Computed values

Crystal	Symmetry	System	Method	Remark	Result
α-Ge	-	C interstitial (C_i), charge +1, 1 unpaired electron, no free-carrier scattering, 1e20 defects/cm³	r2SCAN + T-matrix and Boltzmann transport	this method missed its lab check on dopants that give free carriers; leaves out scattering by the defect's spin or reorientation; rough, as its electronic state depends on the k-points	average defect scattering rate of 0.5 THz phonons from the force-constant difference alone 0.10 ns⁻¹; average defect scattering rate of 1 THz phonons from the force-constant difference alone 2.4 ns⁻¹; average defect scattering rate of 1.5 THz phonons from the force-constant difference alone 39 ns⁻¹; average defect scattering rate of 2 THz phonons from the force-constant difference alone 76 ns⁻¹; average defect scattering rate of 3 THz phonons from the force-constant difference alone 46 ns⁻¹; average defect scattering rate of 4 THz phonons from the force-constant difference alone 37 ns⁻¹
zinc-blende GaP	-	Zn interstitial (Zn_i), charge +2, no free-carrier scattering, 1e20 defects/cm³	r2SCAN + T-matrix and Boltzmann transport	this method missed its lab check on dopants that give free carriers; the defect's scattering is probably a little low	average defect scattering rate of 0.5 THz phonons from the force-constant difference alone 0.0029 ns⁻¹; average defect scattering rate of 1 THz phonons from the force-constant difference alone 0.063 ns⁻¹; average defect scattering rate of 1.5 THz phonons from the force-constant difference alone 0.58 ns⁻¹; average defect scattering rate of 2 THz phonons from the force-constant difference alone 4.8 ns⁻¹; average defect scattering rate of 3 THz phonons from the force-constant difference alone 53 ns⁻¹
4H-SiC	P63mc	Ru on Si's site, 4H polytype, hexagonal (h) Si site, neutral, 1e20 defects/cm³	HSE06 (partly with r2SCAN force constants) + T-matrix and Boltzmann transport	the same calculation in r2SCAN missed its lab check; from a small supercell, whose images affect the defect strongly	average defect scattering rate of 2 THz phonons from the force-constant difference alone 0.057 ns⁻¹; average defect scattering rate of 3 THz phonons from the force-constant difference alone 0.31 ns⁻¹; average defect scattering rate of 4 THz phonons from the force-constant difference alone 1.2 ns⁻¹; average defect scattering rate of 6 THz phonons from the force-constant difference alone 16 ns⁻¹; average defect scattering rate of 8 THz phonons from the force-constant difference alone 120 ns⁻¹; average defect scattering rate of 12 THz phonons from the force-constant difference alone 53 ns⁻¹
BN	F-43m	interstitial C, charge +1, 1 unpaired electron, no free-carrier scattering, 1e20 defects/cm³	HSE06 (partly with r2SCAN force constants) + T-matrix and Boltzmann transport	the same calculation in r2SCAN missed its lab check on dopants that give free carriers; the defect's scattering is probably a little low; leaves out scattering by the defect's spin or reorientation; from a small supercell, whose images affect the defect strongly	average defect scattering rate of 3 THz phonons from the force-constant difference alone 0.31 ns⁻¹; average defect scattering rate of 4 THz phonons from the force-constant difference alone 1.1 ns⁻¹; average defect scattering rate of 6 THz phonons from the force-constant difference alone 8.0 ns⁻¹; average defect scattering rate of 8 THz phonons from the force-constant difference alone 44 ns⁻¹; average defect scattering rate of 12 THz phonons from the force-constant difference alone 180 ns⁻¹; average defect scattering rate of 16 THz phonons from the force-constant difference alone 110 ns⁻¹
wurtzite ZnO	#186	Se on the O site (Se_O), neutral, 1e20 defects/cm³	HSE06 (partly with r2SCAN force constants) + T-matrix and Boltzmann transport	the same calculation in r2SCAN missed its lab check	average defect scattering rate of 1.5 THz phonons from the force-constant difference alone 1.6 ns⁻¹; average defect scattering rate of 2 THz phonons from the force-constant difference alone 9.7 ns⁻¹; average defect scattering rate of 3 THz phonons from the force-constant difference alone 49 ns⁻¹; average defect scattering rate of 4 THz phonons from the force-constant difference alone 42 ns⁻¹
wurtzite GaN	P63mc	Gd on Ga's site, neutral, 1e20 defects/cm³	r2SCAN + T-matrix and Boltzmann transport	this method missed its lab check	average defect scattering rate of 1 THz phonons from the force-constant difference alone 0.19 ns⁻¹; average defect scattering rate of 1.5 THz phonons from the force-constant difference alone 1.1 ns⁻¹; average defect scattering rate of 2 THz phonons from the force-constant difference alone 4.1 ns⁻¹; average defect scattering rate of 3 THz phonons from the force-constant difference alone 52 ns⁻¹; average defect scattering rate of 4 THz phonons from the force-constant difference alone 90 ns⁻¹; average defect scattering rate of 6 THz phonons from the force-constant difference alone 24 ns⁻¹
MgO	#225	In on the Mg site (In_Mg), charge +1, no free-carrier scattering, 1e20 defects/cm³	PBEsol (partly with r2SCAN force constants) + T-matrix and Boltzmann transport	the same calculation in r2SCAN missed its lab check on dopants that give free carriers; the defect's scattering is probably a little low	average defect scattering rate of 2 THz phonons from the force-constant difference alone 0.068 ns⁻¹; average defect scattering rate of 3 THz phonons from the force-constant difference alone 0.36 ns⁻¹; average defect scattering rate of 4 THz phonons from the force-constant difference alone 1.2 ns⁻¹; average defect scattering rate of 6 THz phonons from the force-constant difference alone 6.2 ns⁻¹; average defect scattering rate of 8 THz phonons from the force-constant difference alone 30 ns⁻¹; average defect scattering rate of 12 THz phonons from the force-constant difference alone 150 ns⁻¹
bixbyite In2O3	-	Al on the In site (Al_In), S6-symmetric In site, charge +2, no free-carrier scattering, 1e20 defects/cm³	PBEsol (partly with r2SCAN force constants) + T-matrix and Boltzmann transport	the same calculation in r2SCAN missed its lab check on dopants that give free carriers; the defect's scattering is probably a little low; rough, as an atom is too loosely held to be harmonic	average defect scattering rate of 0.5 THz phonons from the force-constant difference alone 0.19 ns⁻¹; average defect scattering rate of 1 THz phonons from the force-constant difference alone 4.1 ns⁻¹; average defect scattering rate of 1.5 THz phonons from the force-constant difference alone 38 ns⁻¹; average defect scattering rate of 2 THz phonons from the force-constant difference alone 83 ns⁻¹; average defect scattering rate of 3 THz phonons from the force-constant difference alone 110 ns⁻¹; average defect scattering rate of 4 THz phonons from the force-constant difference alone 110 ns⁻¹
α-Ga2O3	#167	P on the O site (P_O), charge -1, no free-carrier scattering, 1e20 defects/cm³	r2SCAN + T-matrix and Boltzmann transport	this method missed its lab check on dopants that give free carriers; the defect's scattering is probably a little low	average defect scattering rate of 1.5 THz phonons from the force-constant difference alone 6.1 ns⁻¹; average defect scattering rate of 2 THz phonons from the force-constant difference alone 30 ns⁻¹; average defect scattering rate of 3 THz phonons from the force-constant difference alone 200 ns⁻¹; average defect scattering rate of 4 THz phonons from the force-constant difference alone 130 ns⁻¹; average defect scattering rate of 6 THz phonons from the force-constant difference alone 120 ns⁻¹; average defect scattering rate of 8 THz phonons from the force-constant difference alone 160 ns⁻¹
β-Si3N4	-	As on the N site (As_N), 6h N site, neutral, As relaxed off the site, 1e20 defects/cm³	r2SCAN + T-matrix and Boltzmann transport	this method missed its lab check; this method makes the pure crystal's conductivity far too high	average defect scattering rate of 2 THz phonons from the force-constant difference alone 0.47 ns⁻¹; average defect scattering rate of 3 THz phonons from the force-constant difference alone 6.5 ns⁻¹; average defect scattering rate of 4 THz phonons from the force-constant difference alone 11 ns⁻¹; average defect scattering rate of 6 THz phonons from the force-constant difference alone 110 ns⁻¹; average defect scattering rate of 8 THz phonons from the force-constant difference alone 130 ns⁻¹; average defect scattering rate of 12 THz phonons from the force-constant difference alone 110 ns⁻¹
cubic diamond (C)	-	Ga at a substitutional site (Ga_C), charge -1, no free-carrier scattering, 1e20 defects/cm³	r2SCAN + T-matrix and Boltzmann transport	this method missed its lab check on dopants that give free carriers	average defect scattering rate of 4 THz phonons from the force-constant difference alone 0.094 ns⁻¹; average defect scattering rate of 6 THz phonons from the force-constant difference alone 0.50 ns⁻¹; average defect scattering rate of 8 THz phonons from the force-constant difference alone 1.7 ns⁻¹; average defect scattering rate of 12 THz phonons from the force-constant difference alone 14 ns⁻¹; average defect scattering rate of 16 THz phonons from the force-constant difference alone 110 ns⁻¹; average defect scattering rate of 24 THz phonons from the force-constant difference alone 81 ns⁻¹
zinc-blende GeSi	#216	Cr on the Ge site (Cr_Ge), ordered model, neutral, 2 unpaired electrons, 1e20 defects/cm³	PBEsol (partly with r2SCAN force constants) + T-matrix and Boltzmann transport	the same calculation in r2SCAN missed its lab check; leaves out scattering by the defect's spin or reorientation; from a small supercell, whose images affect the defect strongly; the real, disordered material conducts heat much less well	average defect scattering rate of 0.5 THz phonons from the force-constant difference alone 0.046 ns⁻¹; average defect scattering rate of 1 THz phonons from the force-constant difference alone 0.82 ns⁻¹; average defect scattering rate of 1.5 THz phonons from the force-constant difference alone 5.5 ns⁻¹; average defect scattering rate of 2 THz phonons from the force-constant difference alone 48 ns⁻¹; average defect scattering rate of 3 THz phonons from the force-constant difference alone 71 ns⁻¹; average defect scattering rate of 4 THz phonons from the force-constant difference alone 63 ns⁻¹
diamond cubic Si	Fd-3m	Sc on Si's site, charge -1, no free-carrier scattering, 1e20 defects/cm³	r2SCAN + T-matrix and Boltzmann transport	this method missed its lab check on dopants that give free carriers; its structure depends on the supercell's size	average defect scattering rate of 1 THz phonons from the force-constant difference alone 0.59 ns⁻¹; average defect scattering rate of 1.5 THz phonons from the force-constant difference alone 3.7 ns⁻¹; average defect scattering rate of 2 THz phonons from the force-constant difference alone 20 ns⁻¹; average defect scattering rate of 3 THz phonons from the force-constant difference alone 170 ns⁻¹; average defect scattering rate of 4 THz phonons from the force-constant difference alone 230 ns⁻¹; average defect scattering rate of 6 THz phonons from the force-constant difference alone 130 ns⁻¹
wurtzite AlN	#186	As on the N site (As_N), charge +1, 1 unpaired electron, no free-carrier scattering, 1e20 defects/cm³	r2SCAN + T-matrix and Boltzmann transport	this method missed its lab check on dopants that give free carriers; the defect's scattering is probably a little low; leaves out scattering by the defect's spin or reorientation	average defect scattering rate of 2 THz phonons from the force-constant difference alone 4.7 ns⁻¹; average defect scattering rate of 3 THz phonons from the force-constant difference alone 33 ns⁻¹; average defect scattering rate of 4 THz phonons from the force-constant difference alone 160 ns⁻¹; average defect scattering rate of 6 THz phonons from the force-constant difference alone 230 ns⁻¹; average defect scattering rate of 8 THz phonons from the force-constant difference alone 160 ns⁻¹; average defect scattering rate of 12 THz phonons from the force-constant difference alone 160 ns⁻¹
GaInZnO4	#160	As on the In site (As_In), ordered model, neutral, 1e20 defects/cm³	r2SCAN + T-matrix and Boltzmann transport	this method missed its lab check; the real, disordered material conducts heat much less well	average defect scattering rate of 0.5 THz phonons from the force-constant difference alone 0.016 ns⁻¹; average defect scattering rate of 1 THz phonons from the force-constant difference alone 0.23 ns⁻¹; average defect scattering rate of 1.5 THz phonons from the force-constant difference alone 1.5 ns⁻¹; average defect scattering rate of 2 THz phonons from the force-constant difference alone 6.0 ns⁻¹; average defect scattering rate of 3 THz phonons from the force-constant difference alone 60 ns⁻¹; average defect scattering rate of 4 THz phonons from the force-constant difference alone 68 ns⁻¹
GaSb-I	-	Sn on the Ga site (Sn_Ga), charge +1, no free-carrier scattering, 1e20 defects/cm³	PBEsol (partly with r2SCAN force constants) + T-matrix and Boltzmann transport	the same calculation in r2SCAN missed its lab check on dopants that give free carriers; the defect's scattering is probably a little low; the host's gap nearly or wholly closes in this functional	average defect scattering rate of 0.5 THz phonons from the force-constant difference alone 0.0060 ns⁻¹; average defect scattering rate of 1 THz phonons from the force-constant difference alone 0.17 ns⁻¹; average defect scattering rate of 1.5 THz phonons from the force-constant difference alone 9.9 ns⁻¹; average defect scattering rate of 2 THz phonons from the force-constant difference alone 4.7 ns⁻¹; average defect scattering rate of 3 THz phonons from the force-constant difference alone 0.47 ns⁻¹
zinc-blende InP	#216	Mo on the In site (Mo_In), charge +1, 2 unpaired electrons, no free-carrier scattering, 1e20 defects/cm³	HSE06 (partly with r2SCAN force constants) + T-matrix and Boltzmann transport	the same calculation in r2SCAN missed its lab check on dopants that give free carriers; the defect's scattering is probably a little low; leaves out scattering by the defect's spin or reorientation	average defect scattering rate of 0.5 THz phonons from the force-constant difference alone 0.0099 ns⁻¹; average defect scattering rate of 1 THz phonons from the force-constant difference alone 0.32 ns⁻¹; average defect scattering rate of 1.5 THz phonons from the force-constant difference alone 3.7 ns⁻¹; average defect scattering rate of 2 THz phonons from the force-constant difference alone 20 ns⁻¹; average defect scattering rate of 3 THz phonons from the force-constant difference alone 23 ns⁻¹
alpha-Al2O3	-	Ru on the Al site (Ru_Al), charge -1, no free-carrier scattering, 1e20 defects/cm³	PBEsol (partly with r2SCAN force constants) + T-matrix and Boltzmann transport	the same calculation in r2SCAN missed its lab check on dopants that give free carriers; the defect's scattering is probably a little low	average defect scattering rate of 2 THz phonons from the force-constant difference alone 0.56 ns⁻¹; average defect scattering rate of 3 THz phonons from the force-constant difference alone 3.1 ns⁻¹; average defect scattering rate of 4 THz phonons from the force-constant difference alone 11 ns⁻¹; average defect scattering rate of 6 THz phonons from the force-constant difference alone 63 ns⁻¹; average defect scattering rate of 8 THz phonons from the force-constant difference alone 76 ns⁻¹; average defect scattering rate of 12 THz phonons from the force-constant difference alone 130 ns⁻¹
zinc-blende BP	F-43m	Si on P's site, charge -1, no free-carrier scattering, 1e20 defects/cm³	r2SCAN + T-matrix and Boltzmann transport	this method missed its lab check on dopants that give free carriers; the change in the bonds probably reaches beyond the atoms calculated	average defect scattering rate of 1.5 THz phonons from the force-constant difference alone 0.0013 ns⁻¹; average defect scattering rate of 2 THz phonons from the force-constant difference alone 0.0040 ns⁻¹; average defect scattering rate of 3 THz phonons from the force-constant difference alone 0.021 ns⁻¹; average defect scattering rate of 4 THz phonons from the force-constant difference alone 0.076 ns⁻¹; average defect scattering rate of 6 THz phonons from the force-constant difference alone 0.93 ns⁻¹; average defect scattering rate of 8 THz phonons from the force-constant difference alone 8.2 ns⁻¹
monoclinic HfO2	#14	Ta on the Hf site (Ta_Hf), charge +1, no free-carrier scattering, 1e20 defects/cm³	PBEsol (partly with r2SCAN force constants) + T-matrix and Boltzmann transport	the same calculation in r2SCAN missed its lab check on dopants that give free carriers; the defect's scattering is probably a little low; the change in the bonds probably reaches beyond the atoms calculated; the host's anharmonic force constants fit less well than usual	average defect scattering rate of 1.5 THz phonons from the force-constant difference alone 0.20 ns⁻¹; average defect scattering rate of 2 THz phonons from the force-constant difference alone 0.71 ns⁻¹; average defect scattering rate of 3 THz phonons from the force-constant difference alone 4.4 ns⁻¹; average defect scattering rate of 4 THz phonons from the force-constant difference alone 9.5 ns⁻¹; average defect scattering rate of 6 THz phonons from the force-constant difference alone 14 ns⁻¹; average defect scattering rate of 8 THz phonons from the force-constant difference alone 28 ns⁻¹
cubic BAs	F-43m	H on As's site, neutral, H relaxed off the site, 1e20 defects/cm³	HSE06 (partly with r2SCAN force constants) + T-matrix and Boltzmann transport	the same calculation in r2SCAN missed its lab check; from a small supercell, whose images affect the defect strongly	average defect scattering rate of 1.5 THz phonons from the force-constant difference alone 1.6 ns⁻¹; average defect scattering rate of 2 THz phonons from the force-constant difference alone 29 ns⁻¹; average defect scattering rate of 3 THz phonons from the force-constant difference alone 39 ns⁻¹; average defect scattering rate of 4 THz phonons from the force-constant difference alone 120 ns⁻¹; average defect scattering rate of 6 THz phonons from the force-constant difference alone 84 ns⁻¹; average defect scattering rate of 8 THz phonons from the force-constant difference alone 83 ns⁻¹
B3 AlP	-	Cl on the P site (Cl_P), charge +2, no free-carrier scattering, 1e20 defects/cm³	r2SCAN + T-matrix and Boltzmann transport	this method missed its lab check on dopants that give free carriers; the defect's scattering is probably a little low	average defect scattering rate of 1 THz phonons from the force-constant difference alone 0.43 ns⁻¹; average defect scattering rate of 1.5 THz phonons from the force-constant difference alone 3.1 ns⁻¹; average defect scattering rate of 2 THz phonons from the force-constant difference alone 22 ns⁻¹; average defect scattering rate of 3 THz phonons from the force-constant difference alone 76 ns⁻¹; average defect scattering rate of 4 THz phonons from the force-constant difference alone 27 ns⁻¹; average defect scattering rate of 6 THz phonons from the force-constant difference alone 41 ns⁻¹
rutile SnO2	#136	Y on the Sn site (Y_Sn), charge -1, no free-carrier scattering, 1e20 defects/cm³	PBEsol (partly with r2SCAN force constants) + T-matrix and Boltzmann transport	the same calculation in r2SCAN missed its lab check on dopants that give free carriers; the defect's scattering is probably a little low	average defect scattering rate of 1.5 THz phonons from the force-constant difference alone 1.2 ns⁻¹; average defect scattering rate of 2 THz phonons from the force-constant difference alone 69 ns⁻¹; average defect scattering rate of 3 THz phonons from the force-constant difference alone 36 ns⁻¹; average defect scattering rate of 4 THz phonons from the force-constant difference alone 29 ns⁻¹; average defect scattering rate of 6 THz phonons from the force-constant difference alone 66 ns⁻¹; average defect scattering rate of 8 THz phonons from the force-constant difference alone 35 ns⁻¹
zinc-blende GaAs	#216	Sc on the Ga site (Sc_Ga), neutral, 1e20 defects/cm³	PBEsol (partly with r2SCAN force constants) + T-matrix and Boltzmann transport	the same calculation in r2SCAN missed its lab check; from a small supercell, whose images affect the defect strongly	average defect scattering rate of 0.5 THz phonons from the force-constant difference alone 0.13 ns⁻¹; average defect scattering rate of 1 THz phonons from the force-constant difference alone 3.4 ns⁻¹; average defect scattering rate of 1.5 THz phonons from the force-constant difference alone 75 ns⁻¹; average defect scattering rate of 2 THz phonons from the force-constant difference alone 85 ns⁻¹; average defect scattering rate of 3 THz phonons from the force-constant difference alone 40 ns⁻¹; average defect scattering rate of 4 THz phonons from the force-constant difference alone 3.6 ns⁻¹